Computed values

[r2SCAN] YCoAl₄ (Pmma): heat of formation = -0.5 eV atom⁻¹
[r2SCAN+U] Sr₂CrTcO₆ (C2/m): maximum local magnetic moment = 2.27 μ_B, net magnetization = 0.10 T, magnitude of the spin polarization at the Fermi level = 100 %, magnetic energy difference ΔE = E_other − E_FM (lowest-energy other order) = -210 meV per magnetic atom
[r2SCAN+U] KTi₂F₇ (Amm2): net magnetic moment μ = 0.0 Bohr magnetons per atom
[r2SCAN+rVV10] CsTc3Te3 (P63/m): heat of formation = -0.4 eV atom⁻¹